With revPBE, we obtain for LaNbO₄ in #115 (remark: doubtful) a conduction-band effective mass of 0.69 m_0.
With PET-OMat-S (machine-learned potential), we obtain for CoAuAg₆In₄ in #8 a lowest Γ-point phonon frequency excluding acoustic modes (imaginary reported as negative) of 35.31 cm⁻¹.
With PBEsol, we obtain for a 2D sheet of TiSnSe₄ a heat of formation of -0.66 eV/atom.
With GFN1-xTB (tight binding), we obtain for InGa₅N₆ in #156 an average volume per atom of 13.6 Å³/atom.
Calculations on Hf2CoNi3Si4 in C222 (-3% uniaxial strain along [100]) with PBEsol yield a DOS near E_F (about ±0.2 eV) of 0.584 states/eV per atom, an electron spin polarization in an energy window around E_F of 7.05 %, a highest spin moment of any atom of 0.304 μB, an energy difference ΔE with respect to the unstrained lattice of 9.200 meV per atom and a longitudinal stress in uniaxial tension (+) or compression (−) of -7.704 GPa.
With LDA, we obtain for ordered Si₀.₅Ge₀.₂₅Sn₀.₂₅ in #8 (uniaxially strained by -3.6% along [100]) a computed E_g of 0.00 eV.
Calculations on LiAuO in #139 with PBE yield a θ_D^el of 227.0 K.
Calculations on beta-GeBr₄ (under biaxial strain of +4.5% in the (001) plane) with HSE06@PBE yield a computed E_g of 4.18 eV.
With PW91, we obtain for Sn₂ZrTiO₆ in #99 a conduction-band effective mass of 0.35 m_0.
With SevenNet-l3i5 (machine-learned potential), we obtain for In4P3As in P-4m2 (remark: without LO-TO splitting) a top zone-centre optical mode of 329 cm⁻¹.
Calculations on ZrTiWSi₆ in #3 with r2SCAN yield a DOS near E_F (about ±0.2 eV) of 0.236 states/eV per atom.
With rev-vdW-DF2, we obtain for MgCuS₂ in #99 (remark: doubtful) a DOS near E_F (about ±0.4 eV) of 0.317 states/eV per atom.
With PBEsol, we obtain for YAlPb in Cmcm a mass density of 7.433 g/cm^3, a mean nearest-neighbour (NN) spacing of 3.014 Å, a length of lattice vector a of 4.217 Å, a b lattice parameter of 11.24 Å, a unit-cell edge length c of 6.093 Å and a ⟨d_NN⟩ (Pb site, 9-fold coordination) of 3.074 Å.
With PBE, we obtain for ZrMoCu₆ in #25 a DOS near E_F (about ±0.2 eV) of 0.432 states/eV per atom.
With rev-vdW-DF2, we obtain for MgGeO₂ in #129 a lowest Γ-point phonon frequency excluding acoustic modes (imaginary reported as negative) of -169.7 cm⁻¹.
Calculations on RuCoSi₂ in #123 (under 3 GPa) with LDA yield a DOS near E_F (about ±0.2 eV) of 0.455 states/eV per atom.